{"formula": "adsorbate-free Cu (111) facet", "case": "surface Cu atom (bonded to 9 Cu, and to Al of the adsorbate; level with the adsorbate-free surface's top heavy atom; one of 2 alike) beside intact adsorbed AlMe2Cl, coverage 1.14 per nm²", "xc": "RPBE ΔSCF on r²SCAN+rVV10 geometries", "remark": "its lab check passed, but had no case like this", "binding energy of the Cu 2p3/2 photoemission line (zero at the Fermi level, calibrated using one measured line) [eV]": 932.74, "E_B(Cu 2p3/2) − E_B(substrate Cu 2p3/2) [eV]": -0.07}